Compound, Symmetry, Method, Formation energy [eV atom⁻¹]
Hf2MnCo5B2, P4/mbm, r2SCAN, -0.5